Simulation summary

Compound & Symmetry & Case & Functional & Remark & Result \\
\hline
the gas-phase dissociation SiFCl⁻ → SiCl + F⁻ & - & - & ωB97M-V//ωB97X-D3(BJ) & not checked against measurements & energy change on dissociation at 0 K 3.74 eV \\
a-HfO2 with a surface OH coverage of 6.7 per nm² & - & HfCl4 adsorbed on a full inhibitor layer of hexanethiol (bound by HexSH + OH* → C6H13S* + H2O; 4.2 per nm²), 1.19 nm² supercell & optB88-vdW//r2SCAN+rVV10 & not checked against measurements; includes a rearrangement of the surface; one patch of a glass that a learned potential made; the adsorbed precursor has a lower state, perhaps behind a barrier & molecular adsorption energy (negative if bound) -0.65 eV \\
decomposition of surface-bound BHF to surface-bound BF and hydrogen adatom on W(110) & - & - & rev-vdW-DF2 & this method missed its lab check & forward activation barrier from the adsorbed reactant 0.11 eV \\
adsorbate-free Ru(0001) surface & - & ordered monolayer of the thiol C2H6S (R-SH → RS* + ½ H2, R = ethyl) & optB88-vdW on rev-vdW-DF2 geometries & not checked against measurements; a small difference, which magnifies errors & differential reaction energy per molecule from 3.97 to 4.54 molecules/nm² (negative = favorable) -2.2 eV; differential reaction energy per molecule from 4.54 to 5.29 molecules/nm² (negative = favorable) -1.9 eV \\
La7Ni16 & I-42m & r2SCAN-relaxed structure & DFT-r2SCAN & - & ρλ along the a axis at constant λ 33.4 ×10⁻¹⁶ Ω m²; c-axis ρ₀λ figure of merit in the constant-mean-free-path approximation 30.3 ×10⁻¹⁶ Ω m²; resistivity times electron mean free path (same λ for all states, from the directional mean of the conductivity) 32.3 ×10⁻¹⁶ Ω m² \\
gas-phase reaction Al(N(CH3)2)2Cl → Al(N(CH3)2)2 + Cl & - & - & rev-vdW-DF2//PBE0-D3(BJ) & not checked against measurements & enthalpy change for the reaction at 298 K 486.9 kJ/mol \\
TaN & P-6m2 & free-standing 0.43 nm diameter [2-1-10] nanowire, 4 atoms per repeat, as Ta2N2 & RPBE on rescaled r2SCAN geometries & not checked against measurements & energy per atom relative to the bulk crystal at 0 K 1.775 eV/atom; excess energy per unit nominal surface area at 0 K 2.80 J/m² \\
t-phase Hf0.5Zr0.5O2 (space group P42/nmc) with 18.8 cation% Si & - & no applied stress, one SQS realization with cell contents Hf13Zr13Si6O64 & r2SCAN+rVV10 & the tetragonal cell is distorted, and is tetragonal only on average & average effective coordination number of Si 4.1; mean bond distance of Si to its bonded neighbours 1.681 Å; average effective coordination number of Hf 6.3; mean bond distance of Hf to its bonded neighbours 2.117 Å; average effective coordination number of Zr 6.2; mean bond distance of Zr to its bonded neighbours 2.120 Å \\
HCHO adsorbed on the Ir (211) facet & - & - & detailed balance with unit sticking on RPBE//rev-vdW-DF2 & the same calculation in rev-vdW-DF2 missed its lab check on binding energies & common logarithm of the desorption rate coefficient k_des in s⁻¹ at 200 °C 5.0; common logarithm of the desorption rate coefficient k_des in s⁻¹ at 300 °C 7.1; common logarithm of the desorption rate coefficient k_des in s⁻¹ at 400 °C 8.5 \\
H2(ads) → 2 H(ads) on Mo(110) covered with 4.5 N(CH3)2 nm⁻² & - & surface cell area 1.12 nm² & harmonic transition-state theory on optB88-vdW//rev-vdW-DF2 & the same calculation in rev-vdW-DF2 missed its lab check on clean surfaces' barriers; it may split as it lands; the layer rearranges into a higher form than its reference, and a lower one may exist; no saddle, as the path falls straight to the products & log10 k_f(200 °C) in s⁻¹ 9.8; log10 k_f(300 °C) in s⁻¹ 9.8; log10 k_f(400 °C) in s⁻¹ 9.8 \\
ZrB2 (zirconium boride) & P6/mmm & nickel diffusion by exchange with a vacancy, substituting for Zr, as a complex with a vacant Zr site & DFT-r2SCAN & - & QTAIM charge of Ni in the ground-state configuration 0.23 e; m_Ni, lowest-energy state 0.0 μB; defect relaxation volume in the ground state -6.0 Å3; shortest Ni-B distance in the lowest-energy state 2.12 Å \\
OH-terminated amorphous InGaZnO4 (6.9 OH/nm²) & - & reaction O-TaCl4* + H2O → O-TaCl3(OH)* + HCl (co-reactant's ligand exchange; following O-H* + TaCl5 → O-TaCl4* + HCl; the grafted Ta is bonded to one O and one OH of the surface), 1.16 nm² surface cell & transition-state theory on rev-vdW-DF2//r2SCAN+rVV10 & r2SCAN+rVV10 missed its lab check on barriers; a higher saddle may lie on the way; one patch of a glass that a learned potential made; other bonds change too & log10 k_ads→TS (k in s⁻¹) at 100 °C -0.9; log10 k_ads→TS (k in s⁻¹) at 200 °C 2.3; log10 k_ads→TS (k in s⁻¹) at 300 °C 4.5; log10 k_ads→TS (k in s⁻¹) at 400 °C 6.0 \\